Q: What does GGA-PBEsol give for ordered GaP0.5Sb0.5 (P-4m2) (+0.5% (001) biaxial strain)?
A: The lattice constant a is 4.096 Å, the lattice constant c is 5.766 Å, the density is 5.015 g/cm³, the mean distance to the nearest neighbour is 2.464 Å, the shortest distance from Sb to its first shell of neighbours is 2.596 Å and the longest distance from Sb to its first shell of neighbours is 2.596 Å.

Task: estimate the GGA-PBE result for InGaN2 (Cm) (+0.5% uniaxial strain along [010]).
Answer: lattice constant a 12.57 Å, lattice constant b 3.403 Å, lattice constant c 8.038 Å, density 6.375 g/cm³, mean distance to the nearest neighbour 2.020 Å and shortest distance from Ga to its first shell of neighbours 1.960 Å